DFT results

According to rev-vdW-DF2, the reaction Cu(P(CH3)3)(Cp)* → Cu(cyclo[CCHCHCHCH])(P(CH3)3)* + H* on Cu(111) (remark: this method puts whole depositions too far uphill; an adsorbate's ring lies on the surface, and has nearly left its metal) has a reaction energy (each species adsorbed separately) of 0.07 eV.
According to ωB97M-V//ωB97X-D3(BJ), the protolytic elimination of HCl from GeCl4 + CH3CH(CH3)OH to form GeCl3OCH(CH3)2 in the gas phase has a Eckart tunneling factor at the highest transition state (100 °C) of 1.1, a Eckart tunneling factor at the highest transition state (200 °C) of 1, a Eckart tunneling factor at the highest transition state (300 °C) of 1 and a Eckart tunneling factor at the highest transition state (400 °C) of 1.